[r²SCAN] Ag2W2O7 (P-1): compression modulus = 66 GPa
[r2SCAN+rVV10] Hf2AsTe2 (R-3m): compression modulus = 43 GPa